First-principles data

| compound | space group | functional | energy relative to the composition-weighted average of PdSeS and PtSeS in their P21/c forms [meV atom⁻¹] |
|---|---|---|---|
| Pd₃PtSe₄S₄ | P1̄, no. 2 | DFT (PBEsol) | 2.070 |